DFT results

We ran DFT-PBE on a neutral S-on-Mo antisite defect in MoVS$_{3}$Te (P3m1) (24-atom supercell) and found that its density of states N(E) averaged over approximately E$_{F}$ ± 0.4 eV is 0.427 states/eV per atom, its spin polarisation near the Fermi level is -24.95 %, its cell spin magnetic moment is 2.455 μB and its largest single-site spin moment (m$_{max}$) is 0.613 μB.
When 3C-germanium carbide is calculated with CHGNet 0.3.0 (machine-learned potential), the average volume per atom is 12.2 A^3/atom.
When NbVO$_{5}$ (P1) is calculated with DFT-PBE, the cell length a is 3.727 Å, the b lattice parameter is 4.099 Å and the lattice parameter c is 6.462 Å.
When a (10$\bar{1}$0)-oriented surface of chromium gallium carbide MAX phase (thickness t = 7.4 Å) is calculated with DFT (r2SCAN), the total magnetic moment per atom is 0.94 μB/atom.